Calculated properties

At the GGA-PBEsol level, a substitutional tin impurity at the platinum site (SnPt) in FeSi-type AlPt (1-in-16 replacement) shows an energy of substitution of 3.5 eV. At the HSE level, a substitutional germanium impurity at the indium site (GeIn) (site 2 of 2) in In$_3$La$_9$O$_2$ [P$\bar{3}$m1] (1-in-6 replacement) shows an energy of substitution of 0.2 eV. According to r²SCAN, Cu substituting for Zn (site 6 of 7) in MgZn7Se2Te6 [Cm] (1 in 14) has an energy of substitution of 1.5 eV. At the BEEF-vdW level, a substitutional germanium impurity at the arsenic site (GeAs) in La$_2$AsSe [Pmmn] (1-in-8 replacement) (remark: doubtful: it includes the strain energy of another functional's geometry) shows an energy of substitution of 1.4 eV. At the PET-OMat-S (machine-learned potential) level, a substitutional gallium impurity at the aluminum site (GaAl) in Al$_2$Pd$_5$Y [Fmmm] (1-in-8 replacement) shows an energy of substitution of 0.6 eV. According to TM, Re substituting for Sn in herzenbergite (SnS) (1 in 16) (remark: doubtful: it includes the strain energy of another functional's geometry) has an energy of substitution of 3.9 eV. At the GGA-PBEsol level, a substitutional phosphorus impurity at the nitrogen site (PN) (next to 6 Nb) in Nb$_2$TiN$_3$ [P$\bar{6}$m2] (1-in-12 replacement) shows an energy of substitution of 3.2 eV. According to r2SCAN+rVV10, a substitutional chromium impurity at the calcium site (CrCa) in triclinic CaGe$_2$O$_5$ (1-in-4 replacement) has an energy of substitution of 4.3 eV. According to r2SCAN+rVV10, a substitutional tin impurity at the indium site (SnIn) (site 1 of 2) in InScO$_3$ [R3] (1-in-8 replacement) (remark: doubtful: it includes the strain energy of another functional's geometry) has an energy of substitution of 1.6 eV. At the GGA-PBEsol level, a substitutional silicon impurity at the arsenic site (SiAs) (site 1 of 2) in Al$_8$P$_3$As$_2$Sb$_3$ [Cm] (1-in-4 replacement) shows an energy of substitution of 1.6 eV. At the HSE level, a substitutional oxygen impurity at the sulfur site (OS) in CdCu$_2$GeS$_2$Te$_2$ [Fmm2] (1-in-8 replacement) shows an energy of substitution of -0.4 eV. At the r2SCAN+D3(BJ) level, a substitutional germanium impurity at the aluminum site (GeAl) (site 2 of 2) in Al$_4$Ga$_4$PAs$_7$ [R3] (1-in-8 replacement) shows an energy of substitution of 1.5 eV. At the r²SCAN level, a substitutional cadmium impurity at the tin site (CdSn) in SnAuNiSb [P3m1] (1-in-9 replacement) (remark: doubtful) shows an energy of substitution of 0.1 eV. According to r2SCAN+D3(BJ)-ATM, a substitutional lithium impurity at the zinc site (LiZn) (next to 2 Pd and 10 Zn) in Zn$_8$Pd [I4/mmm] (1-in-24 replacement) has an energy of substitution of -0.7 eV. According to DFT-LDA, a substitutional zinc impurity at the gallium site (ZnGa) (site 3 of 4) in Ga$_4$In$_3$P$_5$As$_2$ [R3m] (1-in-12 replacement) (remark: doubtful: it includes the strain energy of another functional's geometry) has an energy of substitution of 0.5 eV. At the HSE level, Fe substituting for Si (site 1 of 3) in orthorhombic BaSi2 [Pnma] (1 in 32) shows an energy of substitution of 2.3 eV. According to PET-OMat-S (machine-learned potential), a substitutional zinc impurity at the indium site (ZnIn) in thortveitite-type In$_2$Si$_2$O$_7$ (1-in-6 replacement) has an energy of substitution of 2.1 eV. At the PET-OMAD-S (machine-learned potential) level, a substitutional arsenic impurity at the sulfur site (As$_\text{S}$) in V$_2$CS$_2$ [R$\bar{3}$m] (1-in-14 replacement) (remark: doubtful: it includes the strain energy of another functional's geometry) shows an energy of substitution of 1.3 eV. At the MACE-MPA-0 (machine-learned potential) level, a substitutional antimony impurity at the selenium site (SbSe) in NbCu$_3$SeTe$_3$ [R3m] (1-in-4 replacement) shows an energy of substitution of 1.8 eV. At the GGA-PBEsol level, a substitutional platinum impurity at the palladium site (PtPd) (13-fold site) in Pd$_3$B [Pnma] (1-in-24 replacement) shows an energy of substitution of 0.0 eV. According to HSE, Mo substituting for Si in FeSi2 [P4/mmm] (1 in 16) (remark: doubtful: it includes the strain energy of another functional's geometry) has an energy of substitution of 2.1 eV. At the PET-OMAD-S (machine-learned potential) level, a substitutional carbon impurity at the sulfur site (CS) in Zr$_3$N$_2$S [P6$_3$/mmc] (1-in-6 replacement) shows an energy of substitution of 2.6 eV. At the vdW-DF2 level, Si substituting for Al in In3Al2P5 [C2/m] (1 in 6) (remark: doubtful: it includes the strain energy of another functional's geometry) shows an energy of substitution of 0.0 eV. According to AM05, In substituting for Zn in Ba2ZnNAs [P21/m] (1 in 8) (remark: doubtful: it includes the strain energy of another functional's geometry) has an energy of substitution of 0.7 eV.